H-terminated Si(100)-(2×1) (one H per dimer atom), surface Si atom (bonded to 3 Si, and to Si of the adsorbate; 1.1 Å below the adsorbate-free surface's top heavy atom) beside reacted SiCl2 (inserted into a surface Si-Si bond), adsorbed at a surface density of 0.85 × 10¹⁴ per cm² by r2SCAN ΔSCF on r2SCAN+rVV10 geometries (remark: its lab check passed, but had no case like this; other products may be lower) => core-level Si 2p3/2 binding energy (from the vacuum level of the adsorbate-free surface, calibrated to one measured line) 103.86 eV, core-level Si 2p3/2 binding-energy shift (relative to the substrate's own line) 0.01 eV, initial-state part of the Si 2p3/2 shift (relative to the substrate's own line) -0.05 eV, final-state (screening) part of the Si 2p3/2 shift (relative to the substrate's own line) 0.06 eV
α-cristobalite SiO2(101) with 4.9 Si-CH3 per nm², surface Si atom (bonded to 3 O, and to F of the adsorbate; 2.3 Å below the adsorbate-free surface's top heavy atom) beside reacted F2 (split into CH3F (with CH3 from the slab, with no bond to the surface) and F (on Si)), coverage 0.61 per nm² by r2SCAN ΔSCF on r2SCAN+rVV10 geometries (remark: its lab check passed, but had no case like this; other products may be lower) => core-level Si 2p3/2 binding energy (from the vacuum level of the adsorbate-free surface, calibrated to one measured line) 108.17 eV, core-level Si 2p3/2 binding-energy shift (relative to the substrate's own line) 0.71 eV, initial-state part of the Si 2p3/2 shift (relative to the substrate's own line) 0.44 eV, final-state (screening) part of the Si 2p3/2 shift (relative to the substrate's own line) 0.27 eV